First-principles data

1. NbCrB₃ [Amm2, #38], (1+1) SL: r2SCAN DOS within ~0.4 eV of E_F 0.388 states/eV per atom, spin polarization around the Fermi energy 33.09 %, maximum spin magnetic moment on a single atom 2.183 Bohr magnetons
2. AgCuAuI₂Br₂ [P-4, #81], (2+2) SL: MACE-MPA-0 (machine-learned potential) (remark: doubtful: it relaxed to a cell whose proportions differ from the given one's by over 8%) cell volume per atom 33.0 Å³ per atom
3. LaGaSe₂ [Pmn2₁, #31]: TPSS directional harmonic mean hole mass ⟨1/m_h*⟩⁻¹ 0.349 mₑ, median photon energy hν for optical transitions 3.735 eV
4. V₃Mo₃Si₂ [R-3, #148], (2+2) SL: PET-OMAD-S (machine-learned potential) isotropic shear modulus μ (Hill approximation) 129.9 GPa, E_VRH 325.6 GPa, VRH Poisson's ratio 0.254, longitudinal acoustic velocity (polycrystalline average) 7.152 km s⁻¹, polycrystalline transverse sound velocity 4.110 km s⁻¹, elastic-constant Debye temperature T_D 571.9 K
5. La₂Ir₂Zn [Immm, #71]: SevenNet-0 (machine-learned potential) cell volume per atom 22.6 Å³ per atom
6. HfRh2AsP [P3m1], 3 + 3 superlattice: r2SCAN D_calc 9.980 g/cm^3, average nearest-neighbour interatomic distance 2.426 Å, a-axis length 3.938 Å, length of lattice vector c 18.22 Å, average distance from P to its 7 nearest neighbors 2.500 Å, average distance from As to its 7 nearest neighbors 2.555 Å
7. Co2HfSiGe [I4mm], 3 + 3 superlattice: r2SCAN cell volume per atom 13.6 Å³ per atom
8. HfNi₄Hg [F-43m, #216]: r2SCAN a-axis length 6.814 Å, D_calc 12.89 g/cm^3, average nearest-neighbour interatomic distance 2.545 Å, average distance from Hg to its 16 nearest neighbors 2.856 Å
9. Nb₆TeS [P-3, #147], (3+3) SL: PBEsol DOS within ~0.4 eV of E_F 0.561 states/eV per atom
10. Mo₂SiP [P2₁/c, #14], (2+2) SL: PBEsol (remark: doubtful: the average over energy may be far from the value at the Fermi level itself, and can even change the other way) DOS within ~0.4 eV of E_F 0.525 states/eV per atom
11. NaAgCdSeS [P3m1, #156], (3+3) SL: HSE06 calculated band gap E_g 0.64 eV
12. MgSnSi₂O₆, nanosheet: HSE06+D3 (remark: doubtful) ionisation energy 5.22 eV
13. Al2SeS [Cmmm], 3 + 3 superlattice: PBEsol formation enthalpy -0.66 eV atom⁻¹
14. Mg4RhNiAuAg [R3m], 1 + 1 superlattice: v2-sregTM DOS within ~0.4 eV of E_F 0.447 states/eV per atom
15. LiLaCu₂P₂ [P-3m1, #164]: AM05 formation enthalpy -0.84 eV atom⁻¹
16. Pb₂SeS [P4/nmm, #129], (2+2) SL: LDA cell volume per atom 25.8 Å³ per atom
17. Ir₃PtNi₂ [P3m1, #156]: TASK magnetic moment per atom 0.38 μB/atom
18. Ca₂MoSeO₈ [I-4, #82], (1+1) SL: PBEsol (remark: doubtful) directional harmonic mean hole mass ⟨1/m_h*⟩⁻¹ 3.543 mₑ
19. Y₆HfTiO₂ [P4/mmm, #123], (1+1) SL: PBEsol+DMFT largest lasting magnetic moment of any d shell in the paramagnetic regime 0.892 Bohr magnetons, largest instantaneous d-shell magnetic moment 1.842 Bohr magnetons, QP mass enhancement 1.227
20. La₂Y₂GePTe₂ [Cmmm, #65], (3+3) SL: PBEsol formation enthalpy -1.34 eV atom⁻¹
21. NaCuBrI [P3m1, #156]: B1WC calculated band gap E_g 2.68 eV
22. Fe2Co4AlGa [P4/mmm], 1 + 1 superlattice: r2SCAN cell volume per atom 11.3 Å³ per atom
23. HfZrNi₂Si₂Ge₂ [Pmm2, #25], (1+1) SL: HSE12 calculated band gap E_g 0.00 eV
24. Ir₃NiAu [P2/m, #10], (1+1) SL: PBEsol DOS within ~0.4 eV of E_F 1.278 states/eV per atom, spin polarization around the Fermi energy -4.13 %, maximum spin magnetic moment on a single atom 0.176 Bohr magnetons
25. NaCuClI [P3m1, #156]: GW (G₀W₀@PBEsol) calculated band gap E_g 2.73 eV
26. Sr2Ca2NiCo3 [Pmm2], 1 + 1 superlattice: r2SCAN magnetic moment per atom 0.49 μB/atom
27. Ba2SrMgS4 [P2/m]: BEEF-vdW (remark: doubtful: it includes the strain energy of another functional's geometry) formation enthalpy -1.96 eV atom⁻¹
28. Cs₂BaSrSb₂ [Pmma, #51], (2+2) SL: PET-OMAD-S (machine-learned potential) formation enthalpy -0.79 eV atom⁻¹
29. MgMnMo2O8 [P-1], 2 + 2 superlattice: r2SCAN (remark: not the ground state) electron effective mass m* 1.65 mₑ
30. Ti₂SnP [P6₃/mmc, #194]: PET-OMat-S (machine-learned potential) formation enthalpy -0.82 eV atom⁻¹
31. SiP, sheet, two layers, parallel, P over P: vdW-DF3-opt2 electron affinity (EA) 4.69 eV
32. Ti6TeS [Amm2], 1 + 1 superlattice: r2SCAN formation enthalpy -0.62 eV atom⁻¹